Co3Ga2Al (space group P4/mmm), (110) surface, 4.0 Å film by r2SCAN+rVV10 => magnetic moment 0.69 μB/atom
IrGe (space group Pnma), (100) surface, 13.9 Å film by hybrid DFT (HSE06) (remark: doubtful: it includes the strain energy of another functional's geometry) => surface energy σ 2.31 J/m^2
WFe₄Al (space group F4̄3m), Zn_Al defect, 1 in 4 by v2-sregTM => average DOS within approximately ±0.4 eV of the Fermi level 0.774 states/eV per atom, spin polarization near EF -3.68 %, net spin magnetic moment per cell 26.55 Bohr magnetons, largest atomic spin magnetic moment 1.853 Bohr magnetons
TaAlCo3Cu (space group R3m) by PET-OMat-S (machine-learned potential) => formation energy -0.17 eV atom⁻¹
Sr₂FeAuO₆ (space group R3̄) by MACE-MPA-0 (machine-learned potential) (remark: not the ground state) => C44 39.97 GPa, Poisson's ratio (Hill) 0.389, longitudinal wave velocity of the polycrystalline aggregate 5.030 km/s, isotropic aggregate VS 2.145 km/s, Debye temperature ΘD from the average sound velocity 307.0 K
Pt2Bi3Te (space group P-3), Pb substituting for Pt (next to 6 Bi), 1 in 12 by DFT (PBEsol) (remark: doubtful) => ΔE_sub 1.40 eV
Ca₂Mg₆Y (space group P6/mmm) by DFT (r2SCAN) => V/N 28.0 Å3/atom
SrZrPd₂ (space group P4/mmm), (110) surface, 4.8 Å film by mBEEF (remark: doubtful: it includes the strain energy of another functional's geometry) => surface energy σ 0.78 J/m^2